{"compound": "HfSiO4 glass", "system": "one Ar atom, most stable site in a single supercell, center 3.23 Å from the nearest unperturbed host atom, shortest guest–host distance d(Ar–O) = 3.27 Å, static", "method": "r²SCAN+rVV10", "remark": "a learned potential made the glass", "highest harmonic frequency of the guest (host atoms fixed) [cm-1]": 80, "ω_harm of the guest (2nd highest mode, fixed host) [cm-1]": 50, "3rd largest harmonic wavenumber of the guest species with the host immobilized [cm-1]": 30}
{"compound": "amorphous organosilicate dielectric (SiCOH) averaging 0.67 methyl groups per silicon atom (simulated as Si27C18O45H54)", "system": "one H2O molecule, at one cell's bottleneck, in a ring of 7 Si and 7 O atoms, centred 2.22 Å from the nearest atom of the undisturbed glass, closest contact H to H 1.95 Å, at the transition state", "method": "r²SCAN+rVV10", "remark": "the glass is a bond-switching model; a lower path may be missing", "ω_harm of the guest (7th highest mode, fixed host) [cm-1]": 190, "ω_harm of the guest (8th highest mode, fixed host) [cm-1]": 120}
{"compound": "Si4O5N2 glass", "system": "one triplet O2 molecule, most favorable site in one cell, center to nearest glass atom 3.04 Å before insertion, shortest contact after insertion 3.00 Å for O–O, no thermal motion", "method": "r²SCAN+rVV10", "remark": "a learned potential made the glass; the search can miss sites where the gas takes an electron or reacts", "highest harmonic frequency of the guest (host atoms fixed) [cm-1]": 1630, "ω_harm of the guest (2nd highest mode, fixed host) [cm-1]": 100, "3rd largest harmonic wavenumber of the guest species with the host immobilized [cm-1]": 80, "ω_harm of the guest (4th highest mode, fixed host) [cm-1]": 70, "ω_harm of the guest (5th highest mode, fixed host) [cm-1]": 60, "ω_harm of the guest (6th highest mode, fixed host) [cm-1]": 50}
{"compound": "a-SiOC (9 at.% C, H-free, Si42C10O64 supercell)", "system": "one H2O molecule, most stable site in a single supercell, center 2.31 Å from the nearest unperturbed host atom, shortest guest–host distance d(H–O) = 1.82 Å, static", "method": "r²SCAN+rVV10", "remark": "the glass is a bond-switching model; for the intact gas, which may also react with the glass", "highest harmonic frequency of the guest (host atoms fixed) [cm-1]": 3610, "ω_harm of the guest (2nd highest mode, fixed host) [cm-1]": 3450, "3rd largest harmonic wavenumber of the guest species with the host immobilized [cm-1]": 1590, "ω_harm of the guest (4th highest mode, fixed host) [cm-1]": 850, "ω_harm of the guest (5th highest mode, fixed host) [cm-1]": 730, "ω_harm of the guest (6th highest mode, fixed host) [cm-1]": 470}
{"compound": "amorphous SiCN:H dielectric whose H atomic fraction is 39% (represented by Si36N22C28H54)", "system": "one Ne atom, most stable site in a single supercell, center 2.72 Å from the nearest unperturbed host atom, shortest guest–host distance d(Ne–H) = 2.73 Å, static", "method": "r²SCAN+rVV10", "remark": "the glass is a bond-switching model", "highest harmonic frequency of the guest (host atoms fixed) [cm-1]": 50, "ω_harm of the guest (2nd highest mode, fixed host) [cm-1]": 40, "3rd largest harmonic wavenumber of the guest species with the host immobilized [cm-1]": 30}
{"compound": "SiO2 glass", "system": "one Cl2 molecule, saddle point at a single cell's diffusion bottleneck, in an Si7O7 ring, centered 2.2 Å from the closest atom of the guest-free glass, closest contact d(Cl–O) = 2.79 Å", "method": "r²SCAN+rVV10", "remark": "a learned potential made the glass", "highest harmonic frequency of the guest (host atoms fixed) [cm-1]": 560, "ω_harm of the guest (2nd highest mode, fixed host) [cm-1]": 230, "3rd largest harmonic wavenumber of the guest species with the host immobilized [cm-1]": 220, "ω_harm of the guest (4th highest mode, fixed host) [cm-1]": 160, "ω_harm of the guest (5th highest mode, fixed host) [cm-1]": 160}
{"compound": "organosilicate glass (SiCOH) with one methyl group to three Si (modelled as Si30C10O55H30)", "system": "one Kr atom, at one cell's lowest site, centred 2.74 Å from the nearest atom of the undisturbed glass, closest contact Kr to H 3.02 Å, at rest", "method": "r²SCAN+rVV10", "remark": "the glass is a bond-switching model", "highest harmonic frequency of the guest (host atoms fixed) [cm-1]": 50, "ω_harm of the guest (2nd highest mode, fixed host) [cm-1]": 40, "3rd largest harmonic wavenumber of the guest species with the host immobilized [cm-1]": 20}
{"compound": "hydrogenated amorphous silicon nitride (SiN:H) with 20% H (modelled as Si44N62H26)", "system": "one Ne atom, at one cell's bottleneck, in a ring of 6 Si and 6 N atoms, centred 1.18 Å from the nearest atom of the undisturbed glass, closest contact Ne to H 1.85 Å, at the transition state", "method": "r²SCAN+rVV10", "remark": "the glass is a bond-switching model", "highest harmonic frequency of the guest (host atoms fixed) [cm-1]": 400, "ω_harm of the guest (2nd highest mode, fixed host) [cm-1]": 250}
{"compound": "H12Si108 model of a-Si:H with 10% H", "system": "one CH4 molecule, at one cell's bottleneck, in a ring of 9 Si atoms, centred 1.64 Å from the nearest atom of the undisturbed glass, closest contact H to H 1.96 Å, at the transition state", "method": "r²SCAN+rVV10", "remark": "a learned potential made the glass; bonds of the glass change; a lower path may be missing", "highest harmonic frequency of the guest (host atoms fixed) [cm-1]": 3160, "ω_harm of the guest (2nd highest mode, fixed host) [cm-1]": 3130, "3rd largest harmonic wavenumber of the guest species with the host immobilized [cm-1]": 3100, "ω_harm of the guest (4th highest mode, fixed host) [cm-1]": 2990, "ω_harm of the guest (5th highest mode, fixed host) [cm-1]": 1510, "ω_harm of the guest (6th highest mode, fixed host) [cm-1]": 1480}
{"compound": "amorphous Si28B6P4O75 (BPSG, 3 B : 2 P : 14 Si)", "system": "one CH4 molecule, most stable site in a single supercell, center 2.93 Å from the nearest unperturbed host atom, shortest guest–host distance d(H–O) = 2.55 Å, static", "method": "r²SCAN+rVV10", "remark": "the glass is a bond-switching model", "ω_harm of the guest (13th highest mode, fixed host) [cm-1]": 140, "ω_harm of the guest (14th highest mode, fixed host) [cm-1]": 100, "ω_harm of the guest (15th highest mode, fixed host) [cm-1]": 80}
{"compound": "P2O5-SiO2 glass with an atomic ratio Si:P of 8:1 (model composition Si32P4O74)", "system": "one H2 molecule, at the saddle point of the bottleneck found in one amorphous cell, encircled by 9 Si, 2 P and 11 O atoms, centered 1.42 Å from the closest unperturbed network atom, H and O making the closest contact at 1.98 Å", "method": "r²SCAN+rVV10", "remark": "the glass is a bond-switching model", "highest harmonic frequency of the guest (host atoms fixed) [cm-1]": 4410, "ω_harm of the guest (2nd highest mode, fixed host) [cm-1]": 750, "3rd largest harmonic wavenumber of the guest species with the host immobilized [cm-1]": 400, "ω_harm of the guest (4th highest mode, fixed host) [cm-1]": 380, "ω_harm of the guest (5th highest mode, fixed host) [cm-1]": 260}
{"compound": "Si2N2O glass", "system": "one Ar atom, most stable site in a single supercell, center 2.65 Å from the nearest unperturbed host atom, shortest guest–host distance d(Ar–N) = 2.79 Å, static", "method": "r²SCAN+rVV10", "remark": "a learned potential made the glass; bonds of the glass change; counted from a lower form of the glass", "highest harmonic frequency of the guest (host atoms fixed) [cm-1]": 180, "ω_harm of the guest (2nd highest mode, fixed host) [cm-1]": 140, "3rd largest harmonic wavenumber of the guest species with the host immobilized [cm-1]": 90}
{"compound": "Zr2Al2O7 glass", "system": "one He atom, at the saddle point of the bottleneck found in one amorphous cell, encircled by 2 Al, 2 Zr and 4 O atoms, centered 1.61 Å from the closest unperturbed network atom, He and O making the closest contact at 2.04 Å", "method": "r²SCAN+rVV10", "remark": "a learned potential made the glass; bonds of the glass change", "highest harmonic frequency of the guest (host atoms fixed) [cm-1]": 790, "ω_harm of the guest (2nd highest mode, fixed host) [cm-1]": 680}
{"compound": "non-crystalline SiOCN with 11 atom % H (represented by Si40O40N18C10H14)", "system": "one N2 molecule, most stable site in a single supercell, center 2.8 Å from the nearest unperturbed host atom, shortest guest–host distance d(N–H) = 2.56 Å, static", "method": "r²SCAN+rVV10", "remark": "the glass is a bond-switching model; for the intact gas, which may also react with the glass", "highest harmonic frequency of the guest (host atoms fixed) [cm-1]": 2500, "ω_harm of the guest (2nd highest mode, fixed host) [cm-1]": 110, "3rd largest harmonic wavenumber of the guest species with the host immobilized [cm-1]": 90, "ω_harm of the guest (4th highest mode, fixed host) [cm-1]": 70, "ω_harm of the guest (5th highest mode, fixed host) [cm-1]": 60, "ω_harm of the guest (6th highest mode, fixed host) [cm-1]": 30}
{"compound": "amorphous SiCN:H dielectric whose H atomic fraction is 21% (represented by Si46N32C26H28)", "system": "one N2 molecule, single-cell bottleneck, center-to-nearest-atom distance 1.21 Å in the pristine glass, closest approach 1.93 Å between N and H, evaluated at the transition state", "method": "r²SCAN+rVV10", "remark": "the glass is a bond-switching model; for the intact gas, which may also react with the glass; the gas only turns or shifts at the saddle; the gas is partly an ion, which semilocal DFT favours", "highest harmonic frequency of the guest (host atoms fixed) [cm-1]": 2270, "ω_harm of the guest (2nd highest mode, fixed host) [cm-1]": 430, "3rd largest harmonic wavenumber of the guest species with the host immobilized [cm-1]": 400, "ω_harm of the guest (4th highest mode, fixed host) [cm-1]": 330, "ω_harm of the guest (5th highest mode, fixed host) [cm-1]": 290}
{"compound": "non-crystalline SiBCN with 8 atom % H (represented by Si28B24N54C8H10)", "system": "one H2O molecule, single-cell bottleneck, center-to-nearest-atom distance 2.17 Å in the pristine glass, closest approach 2.06 Å between O and H, evaluated at the transition state", "method": "r²SCAN+rVV10", "remark": "the glass is a bond-switching model; for the intact gas, which may also react with the glass; what the saddle joins is unconfirmed; the barrier is only a lower bound for its path", "highest harmonic frequency of the guest (host atoms fixed) [cm-1]": 3750, "ω_harm of the guest (2nd highest mode, fixed host) [cm-1]": 3680, "3rd largest harmonic wavenumber of the guest species with the host immobilized [cm-1]": 1610, "ω_harm of the guest (4th highest mode, fixed host) [cm-1]": 620, "ω_harm of the guest (5th highest mode, fixed host) [cm-1]": 490, "ω_harm of the guest (6th highest mode, fixed host) [cm-1]": 360}
{"compound": "fluorinated silica glass (SiOF) at 7 at.% F (simulated as Si36F8O68)", "system": "one Ar atom, saddle point at a single cell's diffusion bottleneck, in an Si8O8 ring, centered 2.44 Å from the closest atom of the guest-free glass, closest contact d(Ar–O) = 2.76 Å", "method": "r²SCAN+rVV10", "remark": "the glass is a bond-switching model", "highest harmonic frequency of the guest (host atoms fixed) [cm-1]": 210, "ω_harm of the guest (2nd highest mode, fixed host) [cm-1]": 100}
{"compound": "SiO2 (amorphous, Si:OH = 6:1, model formula Si36O75H6)", "system": "one Ne atom, saddle point at a single cell's diffusion bottleneck, in an Si7O7 ring, centered 2.15 Å from the closest atom of the guest-free glass, closest contact d(Ne–O) = 2.52 Å", "method": "r²SCAN+rVV10", "remark": "the glass is a bond-switching model", "highest harmonic frequency of the guest (host atoms fixed) [cm-1]": 240, "ω_harm of the guest (2nd highest mode, fixed host) [cm-1]": 110}
{"compound": "Al2O3 glass", "system": "one H2O molecule, most stable site in a single supercell, center 2 Å from the nearest unperturbed host atom, shortest guest–host distance d(H–O) = 1.42 Å, static", "method": "r²SCAN+rVV10", "remark": "a learned potential made the glass; for the intact gas, which may also react with the glass", "highest harmonic frequency of the guest (host atoms fixed) [cm-1]": 2870, "ω_harm of the guest (2nd highest mode, fixed host) [cm-1]": 2740, "3rd largest harmonic wavenumber of the guest species with the host immobilized [cm-1]": 1630, "ω_harm of the guest (4th highest mode, fixed host) [cm-1]": 1090, "ω_harm of the guest (5th highest mode, fixed host) [cm-1]": 880, "ω_harm of the guest (6th highest mode, fixed host) [cm-1]": 840}
{"compound": "amorphous sp²-bonded BN", "system": "one Xe atom, at one cell's bottleneck, in a ring of 7 B and 7 N atoms, centred 0.94 Å from the nearest atom of the undisturbed glass, closest contact Xe to N 2.58 Å, at the transition state", "method": "r²SCAN+rVV10", "remark": "the glass is a bond-switching model; bonds of the glass change", "highest harmonic frequency of the guest (host atoms fixed) [cm-1]": 200, "ω_harm of the guest (2nd highest mode, fixed host) [cm-1]": 180}
{"compound": "a-SiC:H with 42 at.% H (modeled as Si40C44H60)", "system": "one Xe atom, most stable site in a single supercell, center 2.22 Å from the nearest unperturbed host atom, shortest guest–host distance d(Xe–H) = 2.44 Å, static", "method": "r²SCAN+rVV10", "remark": "the glass is a bond-switching model", "highest harmonic frequency of the guest (host atoms fixed) [cm-1]": 120, "ω_harm of the guest (2nd highest mode, fixed host) [cm-1]": 70, "3rd largest harmonic wavenumber of the guest species with the host immobilized [cm-1]": 50}
{"compound": "AlN glass", "system": "one Ne atom, most stable site in a single supercell, center 2.05 Å from the nearest unperturbed host atom, shortest guest–host distance d(Ne–N) = 2.55 Å, static", "method": "r²SCAN+rVV10", "remark": "a learned potential made the glass; bonds of the glass change", "highest harmonic frequency of the guest (host atoms fixed) [cm-1]": 260, "ω_harm of the guest (2nd highest mode, fixed host) [cm-1]": 190, "3rd largest harmonic wavenumber of the guest species with the host immobilized [cm-1]": 150}
{"compound": "carbon-doped oxide (SiCOH) with one CH3 per Si (amorphous Si22C22O33H66 model)", "system": "one Ne atom, most stable site in a single supercell, center 2.6 Å from the nearest unperturbed host atom, shortest guest–host distance d(Ne–H) = 2.62 Å, static", "method": "r²SCAN+rVV10", "remark": "the glass is a bond-switching model", "highest harmonic frequency of the guest (host atoms fixed) [cm-1]": 60, "ω_harm of the guest (2nd highest mode, fixed host) [cm-1]": 40}
{"compound": "amorphous Ta3N5", "system": "one H2O molecule, at one cell's lowest site, centred 2.33 Å from the nearest atom of the undisturbed glass, closest contact H to N 2.20 Å, at rest", "method": "r²SCAN+rVV10", "remark": "a learned potential made the glass; for the intact gas, which may also react with the glass", "highest harmonic frequency of the guest (host atoms fixed) [cm-1]": 3610, "ω_harm of the guest (2nd highest mode, fixed host) [cm-1]": 3480, "3rd largest harmonic wavenumber of the guest species with the host immobilized [cm-1]": 1550, "ω_harm of the guest (4th highest mode, fixed host) [cm-1]": 750, "ω_harm of the guest (5th highest mode, fixed host) [cm-1]": 700, "ω_harm of the guest (6th highest mode, fixed host) [cm-1]": 390}
{"compound": "Al3O3N glass", "system": "one H2 molecule, most stable site in a single supercell, center 2.54 Å from the nearest unperturbed host atom, shortest guest–host distance d(H–O) = 2.24 Å, static", "method": "r²SCAN+rVV10", "remark": "a learned potential made the glass; for the intact gas, which may also react with the glass", "highest harmonic frequency of the guest (host atoms fixed) [cm-1]": 4290, "ω_harm of the guest (2nd highest mode, fixed host) [cm-1]": 650, "3rd largest harmonic wavenumber of the guest species with the host immobilized [cm-1]": 550, "ω_harm of the guest (4th highest mode, fixed host) [cm-1]": 470, "ω_harm of the guest (5th highest mode, fixed host) [cm-1]": 370, "ω_harm of the guest (6th highest mode, fixed host) [cm-1]": 320}
{"compound": "organosilicate glass (SiCOH) with CH2 as a quarter of its bridges (modelled as Si32C16O48H32)", "system": "one H2 molecule, at one cell's bottleneck, in a ring of 7 Si and 7 O atoms, centred 2.48 Å from the nearest atom of the undisturbed glass, closest contact H to O 2.25 Å, at the transition state", "method": "r²SCAN+rVV10", "remark": "the glass is a bond-switching model", "highest harmonic frequency of the guest (host atoms fixed) [cm-1]": 4430, "ω_harm of the guest (2nd highest mode, fixed host) [cm-1]": 520, "3rd largest harmonic wavenumber of the guest species with the host immobilized [cm-1]": 450, "ω_harm of the guest (4th highest mode, fixed host) [cm-1]": 370, "ω_harm of the guest (5th highest mode, fixed host) [cm-1]": 260}
{"compound": "GeS2 glass", "system": "one He atom, most stable site in a single supercell, center 3.34 Å from the nearest unperturbed host atom, shortest guest–host distance d(He–Ge) = 3.36 Å, static", "method": "r²SCAN+rVV10", "remark": "a learned potential made the glass", "highest harmonic frequency of the guest (host atoms fixed) [cm-1]": 120, "ω_harm of the guest (2nd highest mode, fixed host) [cm-1]": 90, "3rd largest harmonic wavenumber of the guest species with the host immobilized [cm-1]": 60}
{"compound": "Al2SiO5 glass", "system": "one Ar atom, most stable site in a single supercell, center 2.45 Å from the nearest unperturbed host atom, shortest guest–host distance d(Ar–O) = 2.71 Å, static", "method": "r²SCAN+rVV10", "remark": "a learned potential made the glass", "highest harmonic frequency of the guest (host atoms fixed) [cm-1]": 220, "ω_harm of the guest (2nd highest mode, fixed host) [cm-1]": 160, "3rd largest harmonic wavenumber of the guest species with the host immobilized [cm-1]": 130}
{"compound": "hydrogenated amorphous carbon (a-C:H) with 36% H (modelled as C96H54)", "system": "one H2O molecule, at one cell's bottleneck, in a ring of 17 C atoms, centred 1.56 Å from the nearest atom of the undisturbed glass, closest contact O to H 1.92 Å, at the transition state", "method": "r²SCAN+rVV10", "remark": "the glass is a bond-switching model; for the intact gas, which may also react with the glass", "highest harmonic frequency of the guest (host atoms fixed) [cm-1]": 3720, "ω_harm of the guest (2nd highest mode, fixed host) [cm-1]": 3590, "3rd largest harmonic wavenumber of the guest species with the host immobilized [cm-1]": 1640, "ω_harm of the guest (4th highest mode, fixed host) [cm-1]": 640, "ω_harm of the guest (5th highest mode, fixed host) [cm-1]": 380, "ω_harm of the guest (6th highest mode, fixed host) [cm-1]": 360}
{"compound": "amorphous Si3N4", "system": "one Kr atom, at one cell's bottleneck, in a ring of 7 Si and 7 N atoms, centred 1.59 Å from the nearest atom of the undisturbed glass, closest contact Kr to N 2.48 Å, at the transition state", "method": "r²SCAN+rVV10", "remark": "a learned potential made the glass; bonds of the glass change", "highest harmonic frequency of the guest (host atoms fixed) [cm-1]": 260, "ω_harm of the guest (2nd highest mode, fixed host) [cm-1]": 130}